Computed values

At the DFT-r2SCAN level, W_Ru at the RuAl(110)/α-quartz SiO₂(0001) coincidence interface with O-terminated SiO₂ (most stable site, one solute atom per 1.26 nm², matched at 10:6 surface cells, rotated by 0°, SiO2 strained by 1.1% and -1%) (remark: an idealized interface, with no sites tried inside the SiO2; the partner has distorted; may not be fully relaxed; the host has moments that may be an artifact; the interface was relaxed in a higher electronic state) shows a nearest Ru neighbor distance of the W solute of 2.42 angstrom, a nearest Al neighbor distance of the W solute of 2.94 angstrom, a W solute charge from Bader analysis of 0.90 e and a V_Voronoi of the W solute of 14.6 Å3.